First-principles data

Formula, Symmetry, experiment, Functional, Calculated band gap Eg [eV]
Ni₂P, "P6̄2m, #189", "band gap 0 eV (metallic, no gap)", revTPSS, 0.00